Simulation summary

interstitial Cl in amorphous InGaZnO4 of low density (5.24 g/cm³), at a site where it rests at charge -1 as a chloride ion, with Cl bonded to Zn at 2.41 Å, In at 2.63 Å, Fermi level at the conduction band minimum, against ½Cl2 by HSE06 (relaxed in HSE06) (remark: a learned potential made the glass; not checked against measurements; one site in one model) → defect formation energy, q = -1 -1.23 eV